First-principles data

crystal & case & method & remark & rate of change of the formation energy with equibiaxial tensile strain in (001), charge -2, Fermi level at the top of the valence band [meV/%] & strain derivative of the defect formation energy under uniaxial tension along [100], charge state -2, Fermi level at the VBM [meV/%] \\
\hline
anatase (titanium dioxide) & Mn_Ti, lowest formation energy configuration for each q & DD-r2SCAN & the supercell may bias an open shell's anisotropy; not checked against measurements & -177 & -71 \\